Calculated properties

Ru5Pt4 (space group I4/mmm) / rev-vdW-DF2 / density of states within about 0.2 eV of the Fermi energy: 0.917 states/eV per atom